Computed values

HfC (hafnium monocarbide) [Fm-3m], Ni solute, rich limits set by the pure elements or spontaneous vacancies, ignoring other compounds; optB86b-vdW on r2SCAN geometries (remark: not checked against measurements); activation energy for interstitial diffusion at equilibrium under Hf-rich conditions, referenced to the most stable site 4.24 eV; activation energy for interstitial diffusion at equilibrium under C-rich conditions, referenced to the most stable site 2.83 eV
Si-Si bond oxidation by H<sub>2</sub>O<sub>2</sub> with F⁻ ions in aqueous solution, Si(SiH<sub>3</sub>)<sub>3</sub>-SiH<sub>3</sub> cluster model of silicon, 3 further explicit waters, etchant at 1 mol/L, its parts already together, multistep oxidation; ωB97M-V/C-PCM//B3LYP-D4 (remark: this method missed its lab check); free energy of the pre-reaction complex with respect to the isolated reactants at 25 °C 31.3 kJ/mol; Gibbs free energy of the intermediate (bond cleaved, nothing in its place) relative to the separated reactants at 25 °C 35.8 kJ/mol; Gibbs energy of the second transition state relative to the separated reactants (2 Si-O bonds form, O-O breaks and H transfer, 25 °C) 91.5 kJ/mol; Gibbs free energy of the product complex relative to the separated reactants at 25 °C -454.2 kJ/mol
substrate-free Hf<sub>0.5</sub>Zr<sub>0.5</sub>O<sub>2</sub> film with a thickness of 6 cation layers, cut parallel to the (010) plane of the polar Pca21 crystal, polar axis c, Hf and Zr in alternate planes, 2×1 cell, bare, doped with 1 Ge for Hf per 53 Å² cell, dopants in the outermost cation layer; r2SCAN+rVV10 (remark: this method missed its lab check); Ge segregation energy relative to the film centre, negative when favourable -0.636 eV per Ge
Ge(100)-(2×1):H,OH (one of each per dimer, OH at the same end of every dimer in a row), band of the C-C stretch of CH3 bonded to C (mixed with the N-C stretch of CH3 bonded to N; N-C stretch of CH2 bonded to C and N; the 2nd highest in wavenumber of 3 such; one mode per cell) at the reacting site after the step O-H* + Hf(NEtMe)4 → O-Hf(NEtMe)3* + HNEtMe, 1.3 nm² cell; PBEsol (remark: the product may have lower forms); band position (harmonic approximation) 991 cm⁻¹
GaN(0001) with 75 % F coverage relative to top-layer Ga, ligand transfer F* + SiCl2(CH3)2 → Cl* + SiFCl(CH3)2, which hands Cl to a top Ga atom (originally bonded to 3 N and 3 F), 1.40 nm² cell; transition-state theory on HSE06-D3(BJ)//r2SCAN+rVV10 (remark: r2SCAN+rVV10 missed its lab check on barriers; a higher saddle may lie on the way; other bonds change too; the polar slab has an unscreened field; the products lie above the transition state); log10 k (k in s⁻¹) at 150 °C, starting from the adsorbed state 5.0; log10 k (k in s⁻¹) at 250 °C, starting from the adsorbed state 6.5; log10 k (k in s⁻¹) at 350 °C, starting from the adsorbed state 7.5
NH<sub>3</sub> on NH/Rh(211) at a precoverage of 9.4 NH/nm², 1.07 nm² cell; optB88-vdW//rev-vdW-DF2 (remark: the same calculation in rev-vdW-DF2 missed its lab check on clean surfaces; it binds differently on the clean surface); weakening of adsorption relative to the clean surface (positive if weaker) 0.64 eV
freestanding monolayer h-BN, one impact of a neutral 25 eV Ar atom, incident along the normal, aimed at a point 0.1 Å from the middle of the widest gap between the top atoms, on a line that passes 1.35 Å from N at the top and 1.38 Å from B at the top, slab at 0 K; r2SCAN molecular dynamics (remark: not checked against measurements; one trajectory, not a mean); number of substrate bonds left broken 0.00
amorphous oxide of In and Ga in the atomic ratio 1:2, O atom (bonded to 2 In and 1 Ga; 2.34 Å from the defect) at an O vacancy (charge +2; the missing O was bonded to 2 In and 1 Ga; nearest metals In at 2.1 Å, Ga at 2.2 Å, In at 2.5 Å, In at 2.9 Å and In at 3.1 Å); r²SCAN (remark: not checked against measurements; a learned potential made the glass; includes a lasting rearrangement of the glass; without the cell's charged background, about 0.2 eV higher per unit of positive charge; with the core hole its sign may differ); initial-state O 1s binding energy relative to the average for oxygen in the defect-free film -0.38 eV; initial-state chemical shift of the O 1s XPS binding energy from the same atom's defect-free value 0.52 eV
amorphous oxide of In and Ga in the atomic ratio 2:1, O atom (bonded to 3 In and 1 Ga; 2.56 Å from the defect) at an O vacancy (charge 0; the missing O was bonded to 2 In and 1 Ga; nearest metals Ga at 1.7 Å, In at 1.9 Å, In at 2.4 Å, In at 3.0 Å and Ga at 3.1 Å); HSE06 on r2SCAN geometries (remark: such values missed their lab check; a learned potential made the glass); nuclear quadrupole coupling constant C_Q of ¹⁷O 1.81 MHz
alpha-aluminum oxide, calcium–fluorine complex (Ca<sub>Al</sub>–F<sub>O</sub>), in its lowest form at each charge; DD-r2SCAN (remark: the supercell may bias an open shell's anisotropy; not checked against measurements); lowest principal value of the elastic dipole tensor for q = +1, E<sub>F</sub> = E<sub>VBM</sub> (positive = expansive) 16.6 eV; elastic dipole P<sub>mid</sub> (intermediate eigenvalue, positive for outward expansion of the crystal), charge +1, E<sub>F</sub> = VBM 21.6 eV; largest eigenvalue of the defect force-dipole tensor at charge +1, with the Fermi level at the valence band edge (positive when the defect expands the lattice) 28.9 eV
reaction Al(N(CH3)2)3* → Al(N(CH3)2)2* + N(CH3)2* on Al-terminated θ-CuAl2(001) precovered with 15.9 Al per nm², 1.83 nm² cell; rev-vdW-DF2 (remark: this method missed its lab check on clean surfaces' barriers; an adsorbed state may be short-lived; the surface itself rearranges); activation energy (E<sub>a</sub>) relative to the adsorbed reactant state 0.62 eV
diamond cubic silicon [Fd-3m], nitrogen–nickel complex (N<sub>Si</sub>–Ni<sub>i</sub>), net spin 0 μB at charge +1 and 1 μB at charge 0, in a metastable form at charge 0; HSE06 (remark: a lower electronic state was found; such energies were too low in their lab check); vertical transition energy for radiative electron capture, initial charge state +1 0.50 eV; optical ionization energy (vertical) for electron detrapping from charge 0 1.09 eV; vertical emission energy for radiative capture of a hole by the defect in charge state 0 0.05 eV; vertical hole photoionization energy of the defect in charge state +1 0.64 eV
decomposition of Al(C<sub>2</sub>H<sub>5</sub>)F<sub>2</sub>* to AlF<sub>2</sub>* + C<sub>2</sub>H<sub>5</sub>* on D0₂₃-structured (I4/mmm) ZrAl<sub>3</sub>(110) with Al termination; optB88-vdW//rev-vdW-DF2 (remark: this method puts whole depositions too far uphill); ΔE<sub>rxn</sub> (species adsorbed separately) 0.48 eV
the gas-phase dissociative ionization e⁻ + Y(NH2)(OEt)2 → Y(NH2)(OEt)⁺ + OEt + 2 e⁻; ωB97M-V//ωB97X-D3(BJ) (remark: not checked against measurements; a structure keeps a stray imaginary mode); thermodynamic threshold energy at 0 K 10.18 eV
the reaction NH3* + Cl* → NH2* + HCl* on Si-terminated Mo5Si3(110); RPBE//rev-vdW-DF2; reaction barrier referenced to the separately adsorbed reactants 1.48 eV
Al<sub>3</sub>Ru<sub>2</sub> [I4/mmm], tin dopant on an aluminum site (Sn<sub>Al</sub>), the lowest of the inequivalent sites; r²SCAN; Sn Bader charge 0.51 e; μ(Sn) 0 Bohr magnetons; trace of the relaxation volume tensor 6.5 Å³; shortest tin-ruthenium distance 2.68 Å; shortest tin-aluminum distance 2.84 Å
amorphous phase of In-Ga-Zn-O with 1:1:2 cation stoichiometry, O atom (neighbours Zn at 1.87 Å (which has 4 O), Zn at 1.90 Å (4 O), In at 2.09 Å (5 O)), defect-free, quenched sample 8, 1 eV broadening, energy scale calibrated to ZnO's measured peak; LAK with a full core hole on r2SCAN geometries (remark: such values missed their lab check; a learned potential made the glass); energy position of peak 5 of 5 in the O K-edge X-ray absorption near-edge structure 546.4 eV
near-interface B_Si in the Si<sub>4</sub>O<sub>5</sub>N<sub>2</sub>/Si(001) system, 1.1 Å into the Si from interface 1; TASK (remark: one site in one model; shallow levels aren't counted); stable charge state q for E<sub>F</sub> = E<sub>V</sub> (Si) 1 e; equilibrium defect charge for the Fermi level at E<sub>C</sub> of Si -1 e
amorphous In-Ga-Zn oxide (In:Ga:Zn = 1:3:2), O atom (bonded to 1 Ga and 2 Zn; 3.56 Å from the defect) at interstitial H (charge -1; as a hydroxyl; nearest metals Zn at 2.4 Å, Zn at 2.4 Å, Zn at 2.4 Å, Ga at 2.6 Å and In at 2.7 Å); LAK on r2SCAN geometries (remark: such values missed their lab check; a learned potential made the glass; metals trap two of the electrons, and in HSE06 such forms are almost never as stable as charge +1; includes a lasting rearrangement of the glass); nuclear quadrupole coupling constant C_Q of ¹⁷O 4.49 MHz
bare AlN(10-10), surface Al atom (bonded to 3 N, and to N of the adsorbate; level with the adsorbate-free surface's top heavy atom; one of 2 alike) beside the adsorbed product of the step N2H4 → NHNH2* + H* (N2H4 dissociates at a bond to H), coverage 1.08 per nm²; r2SCAN on r2SCAN+rVV10 geometries (remark: the product may have lower forms); Bader atomic charge q(Al) in the electronic ground state 2.40 e; Bader atomic charge q(Al) in the core-hole final state, hole charge counted 2.67 e; CLS_max − CLS_min for Al 2p3/2 over like atoms (initial state) 0.18 eV
zinc-blende InP [F-43m], Sn on In's site next to a vacancy of P, charge +1, spin 1/2, about Cs symmetry, nucleus: P with 4 In at 2.55 to 2.58 Å, 2.55 Å from the atom with the most spin, mean of 2 alike; HSE06 (remark: this charge is never the stable one; the isotropic part lacks core polarization); ³¹P HFC A<sub>xx</sub> (principal value of smallest magnitude) 76.0 MHz; ³¹P hyperfine parameter A<sub>yy</sub> (principal value of intermediate magnitude) 77.8 MHz; ³¹P principal hyperfine coupling constant (largest in magnitude) 125 MHz
antiparallel bilayer of CdI2-type ZnBr2 on HfSe2 in AbC CbA stacking, sites lettered from the bottom, anions in capitals, strained to a common lattice; rev-vdW-DF2 (remark: not checked against measurements; sensitive to the choice of valence shells); ΔE vs. AbC AcB stacking 64.05 meV per unit cell; interlayer distance between facing atomic planes 3.736 Å
bixbyite In2O3 [Ia-3], Mo on In's site next to interstitial F, charge +1, spin 1/2, on the In site with 6 O at a mean 2.19 Å, about C1 symmetry, nucleus: In with 6 O at 2.17 to 2.31 Å, 3.75 Å from the atom with the most spin; DD-PBE0 on HSE06 geometries (remark: the isotropic part lacks core polarization); Fermi contact hyperfine parameter a of ¹¹⁵In 53.7 MHz; ¹¹⁵In dipolar hyperfine coupling T (A∥ = A<sub>iso</sub> + 2T) 2.99 MHz
CH3CCHCCH adsorbed on Al-terminated NiAl(100); optB88-vdW//rev-vdW-DF2 (remark: the same calculation in rev-vdW-DF2 missed its lab check); formation energy w.r.t. CH<sub>4</sub>(g) + H<sub>2</sub>(g) 4.15 eV
HF<sub>2</sub>⁻-mediated scission of the Si–Sb bond in Si(OH)<sub>3</sub>–SbH<sub>2</sub> in water (Si:Sb cluster model), 3 further explicit waters, etchant at 1 mol/L, associative path; ωB97M-V/SMD//B3LYP-D4 (remark: this method missed its lab check); electronic energy of the reactant complex relative to the isolated reactants -50.1 kJ/mol; electronic energy of TS1 (Si–F bond formation) relative to the isolated reactants -20.8 kJ/mol; electronic energy of the first intermediate (adduct) relative to the separated reactants -40.9 kJ/mol; electronic energy change from the isolated reactants to transition state 2 (Si-Sb bond dissociation) -43.8 kJ/mol; INT2 electronic energy relative to infinitely separated reactants (bond broken, new substituent on the central atom) -74.2 kJ/mol; E<sub>elec</sub>(TS3, H transfer) − ΣE_elec(isolated reactants) -54.8 kJ/mol
amorphous phase of In-Ga-Zn-O with 1:2:1 cation stoichiometry, O atom (bonded to 1 In and 2 Ga; 3.65 Å from the defect) at an O vacancy (charge 0; the missing O was bonded to 1 In and 2 Ga; nearest metals Ga at 1.4 Å, Ga at 1.5 Å, In at 3.3 Å, In at 3.4 Å and Ga at 3.5 Å); LAK on r2SCAN geometries (remark: such values missed their lab check; a learned potential made the glass; includes a lasting rearrangement of the glass; the sign means little, as η is near 1); nuclear quadrupole coupling constant C_Q of ¹⁷O -5.04 MHz
sinoite (disilicon dinitride oxide), chromium dopant on a silicon site (Cr<sub>Si</sub>), net spin 1 μB at charge +1 and 2 μB at charge 0; HSE06; ΔQ (+1/0) 1.20 amu^½ Å; ΔR<sub>max</sub> between charge states +1 and 0 0.12 Å
β-Ga2O3 [C2/m], F on O's site next to Zn on Ga's site, charge +1, spin 1/2, on the Ga site with 4 O at a mean 1.84 Å and the O site with 3 Ga at a mean 1.91 Å, about C1 symmetry; r2SCAN on HSE06 geometries; total spin population on the F atoms 0.00 electrons; total spin population on the Ga atoms -0.02 electrons; total spin population on the O atoms 1.02 electrons; total spin population on the Zn atoms 0.01 electrons
hydroxylated m-HfO<sub>2</sub>(-111) with 2.3 terminal OH, 2.3 bridging OH and 2.3 H<sub>2</sub>O per nm², reacted NF3 (split into FNO (with O from the slab, with no bond to the surface) and 2 × F (on Hf)), coverage 0.76 per nm²; r2SCAN on r2SCAN+rVV10 geometries (remark: other products may be lower); adsorbate-induced vacuum level shift relative to the adsorbate-free surface 0.36 eV
aqueous conversion of [Zr(C3H6NO3)(OH)3(H2O)] (distorted octahedral, singlet, ligand bound by 1 amine N and 1 carboxyl O, protonated at alcohol O) to [Zr(C3H6NO3)(OH)3] (octahedral, singlet, ligand bound by 1 alcohol OH, 1 amine N and 1 carboxyl O, protonated at coordinated alcohol O), balanced by liquid water; ligand, in any protonation state: L-serinate; ωB97M-V/SMD//B3LYP-D4 with no outer waters (remark: not checked against measurements); ΔG° at 25 °C -2.3 kJ/mol
zinc-blende gallium(III) arsenide, arsenic–boron complex (As<sub>Ga</sub>–B<sub>Ga</sub>), charge 0, atom: Ga with 4 As at 2.44 to 2.49 Å, 4.0 Å from the defect; r2SCAN ΔSCF (remark: such values missed their lab check, which had only other elements; one k-point can split like atoms by about 0.3 eV); ΔBE(Ga 2p) vs. defect-free bulk 0.09 eV; initial-state contribution to the Ga 2p core-level shift relative to the perfect crystal 0.11 eV; screening contribution to the Ga 2p binding-energy shift with respect to the pristine crystal -0.02 eV
tetragonal P42/nmc Hf<sub>0.75</sub>Zr<sub>0.25</sub>O<sub>2</sub> with Y substituting 12.5% of the cation sites and charge-compensating vacancies on 3.12% of the O sites, stress-free, one quasi-random Hf21Zr7Y4O62 cell; r2SCAN+rVV10; Bader charge of Y (average) 2.26 e; Bader charge of Hf (average) 2.73 e; Bader charge of Zr (average) 2.70 e; Bader charge of O (average) -1.38 e